- CaLaPd2Sb2 (P-3m1): GGA-PBEsol formation energy from the elements -1.0 eV per atom
- La6BiSe12 (R-3): MACE-MPA-0 (machine-learned potential) (remark: without LO-TO splitting) highest Γ-point phonon frequency 172 cm⁻¹